DFT results

When MoO2Cl2 adsorbed on a full inhibitor layer of aniline (bound by aniline → C6H6N* + ½ H2; 3.7 per nm²) on clean Cu(110) (1.08 nm² cell, gas at 10 Pa) is calculated with transition-state theory on optB88-vdW//r2SCAN+rVV10 (remark: not checked against measurements; it binds more strongly between the inhibitors; rates may be too high at low temperature; with estimated vibrations), the base-10 logarithm of the equilibrium fractional coverage of the intact adsorbate at 400 °C, without reactions is -7.5.
We ran transition-state theory on optB88-vdW//r2SCAN+rVV10 on the reaction Mo(NMe2)3* + H2 → MoH(NMe2)2* + HNMe2 on amorphous MoO3 with 4.1 OH per nm² (a model of molybdenum's native oxide), carrying the product of O-H* + Mo(NMe2)4 → O-Mo(NMe2)3* + HNMe2 (1.46 nm² cell, gas at 10 Pa) (remark: not checked against measurements; a structure isn't fully relaxed; its electronic state is in doubt; one patch of a glass that a learned potential made; the precursor's own reaction is doubtful) and found that its Arrhenius activation energy for desorption of the gaseous product at 250 °C is 0.65 eV and its log10[k_des(product) (s⁻¹)] at 250 °C is 10.9.
When the reaction C3H4F3S* → C3H4F3* + S* at a full inhibitor layer of CF3C2H4SH (bound by CF3C2H4SH → C3H4SF3* + ½ H2; 5.7 per nm²) on bare Ru(0001) (1.57 nm² cell) is calculated with r2SCAN+rVV10 (remark: this method missed its lab check on layers' densities and losses), the activation energy E_a is 0.92 eV.
When (cyclopentadienyl)indium adsorbed on a full inhibitor layer of (dimethylamino)trimethylsilane (bound by SiMe3(NMe2) + H* → SiC3H9* + C2H7N; 2.5 per nm²) on amorphous HfO2 with 6.7 OH/nm² (1.19 nm² cell, gas at 10 Pa) is calculated with transition-state theory on ωB97M-V//r2SCAN+rVV10 (remark: not checked against measurements; one patch of a glass that a learned potential made; with estimated vibrations), the base-10 logarithm of the equilibrium fractional coverage of the intact adsorbate at 250 °C, without reactions is -5.5.
When the reaction C8H18O3P* → C8H18O2P* + O* at a full inhibitor layer of octylphosphonic acid (bound by OctPO3H2 → PC8H18O3* + ½ H2; 5.4 per nm²) on clean W(110) (1.48 nm² cell) is calculated with transition-state theory on r2SCAN+rVV10 (remark: this method missed its lab check on layers' densities and losses; an unconfirmed saddle; the saddle covers only part of the step; with estimated vibrations), the Arrhenius parameter E_a for the forward rate constant at 250 °C is 0.97 eV, the log10 of the forward-reaction A-factor (in 1/s) at 250 °C is 13.5, the common logarithm of the forward-reaction rate coefficient in s⁻¹ at 250 °C is 4.1 and the log10 of the one-way (forward) rate per site in s⁻¹ at 250 °C, with no reverse reaction is 4.1.
We ran transition-state theory on r2SCAN+rVV10 on the reaction Mo(NMe2)3* + H2 → MoH(NMe2)2* + HNMe2 on amorphous WO3 with 4.1 OH per nm² (a model of tungsten's native oxide), carrying the product of O-H* + Mo(NMe2)4 → O-Mo(NMe2)3* + HNMe2 (1.46 nm² cell, gas at 10 Pa) (remark: not checked against measurements; one patch of a glass that a learned potential made; the precursor's own reaction is doubtful) and found that its k_B T² d ln k/dT for the reaction from the adsorbed state at 250 °C is 0.91 eV, its log10 A (s⁻¹), reaction from the adsorbed state, 250 °C is 9.9, its log10 of the rate constant from the adsorbed state in s⁻¹ at 250 °C is 1.1, its lg(k_rev/s⁻¹), T = 250 °C is 4.7, its Arrhenius activation energy for desorption of the gaseous product at 250 °C is 0.97 eV and its log10 of the frequency factor for desorption of the gaseous product in s⁻¹ at 250 °C is 17.3.
When the reaction O-[C10H23Si]* + Hf(NMe2)4 → O-Hf(NMe2)3* + [C10H23Si]NMe2 (Hf(NMe2)4 = tetrakis(dimethylamido)hafnium) at a full inhibitor layer of (dimethylamino)dimethyl(octyl)silane (bound by SiMe2(nOct)(NMe2) + H* → SiC10H23* + C2H7N; 2.8 per nm²), less one molecule per cell, on amorphous SiO2 with 4.1 OH/nm² (1.45 nm² cell) is calculated with optB88-vdW//r2SCAN+rVV10 (remark: not checked against measurements; a higher saddle may lie on the way; an unconfirmed saddle; one patch of a glass that a learned potential made; the reference layer relaxed to a lower form; the slab has a lower form), the TS energy relative to separated reactants is 1.39 eV and the barrier height measured from the adsorbed state is 2.55 eV.
We ran transition-state theory on rev-vdW-DF2//r2SCAN+rVV10 on the reaction [C4H9S]* + InMe3 → Me* + [C4H9S]InMe2 (InMe3 = trimethylindium) at a full inhibitor layer of butanethiol (bound by BuSH → C4H9S* + ½ H2; 5.6 per nm²) on TiN(100) (clean surface) (1.78 nm² cell, gas at 10 Pa) (remark: not checked against measurements; from a constrained structure, not a true saddle; its electronic state is in doubt; the constraint may raise the top; the reference layer relaxed to a lower form; with estimated vibrations) and found that its k_B T² d ln k/dT for the reaction from the adsorbed state at 250 °C is 2.18 eV and its log10 of the rate constant from the adsorbed state in s⁻¹ at 250 °C is -9.8.
When the reaction [C9H21NO3Si]H* + Hf(NMe2)4 → [C9H21NO3Si]Hf(NMe2)3* + HNMe2 (Hf(NMe2)4 = tetrakis(dimethylamido)hafnium) at a full inhibitor layer of (3-aminopropyl)triethoxysilane (bound by APTES → SiC9H22NO3* + H*; 1.7 per nm²), less one molecule per cell, on amorphous Si3N4 with 4.3×10¹⁴ cm⁻² NH2 and 4.3×10¹⁴ cm⁻² NH (1.16 nm² cell, gas at 10 Pa) is calculated with transition-state theory on rev-vdW-DF2//r2SCAN+rVV10 (remark: not checked against measurements; its edge-sharing tetrahedra may be unusually reactive; one patch of a glass that a learned potential made; the slab has a lower form; with estimated vibrations), the log10 of the net turnover frequency in s⁻¹ at 150 °C, neglecting competing reactions is -17.2, the log10 of the net turnover frequency in s⁻¹ at 250 °C, neglecting competing reactions is -15.5 and the log10 of the net turnover frequency in s⁻¹ at 350 °C, neglecting competing reactions is -14.3.
We ran HSE06-D3(BJ)//r2SCAN+rVV10 on bis(ethylcyclopentadienyl)ruthenium adsorbed on a full inhibitor layer of aniline (bound by aniline + OH* → C6H6N* + H2O; 4.9 per nm²) on hydroxylated wz-ZnO(0001) slab with a bridging OH surface density of 5.6 nm⁻² (1.44 nm² cell) (remark: not checked against measurements; the polar slab has an unscreened field) and found that its molecular adsorption energy (negative if bound) is -0.81 eV.
When bis(cyclopentadienyl)ruthenium adsorbed on Si(110), with one H on each top Si atom (1.25 nm² cell) is calculated with transition-state theory on r2SCAN+rVV10 (remark: not checked against measurements), the Arrhenius activation energy E_a,des for desorption of the intact molecule, T = 250 °C is 0.32 eV, the lg(A/s⁻¹) for desorption of the undissociated molecule, T = 250 °C is 16.1, the log10 k_des (k_des in s⁻¹) for desorption of the intact molecule at 150 °C is 12.3 and the log10 k_des (k_des in s⁻¹) for desorption of the intact molecule at 250 °C is 13.0.
When the reaction MoO2Cl2 → MoO2Cl* + Cl* at a full inhibitor layer of acetic acid (bound by AcOH → C2H3O2* + ½ H2; 5.2 per nm²) on clean distorted cubic-phase TaN(100) (1.54 nm² cell) is calculated with optB88-vdW//r2SCAN+rVV10 (remark: not checked against measurements; the ideal slab's distortion is peculiar to this cell), the ΔE, separated reactants → adsorbed products is 0.94 eV.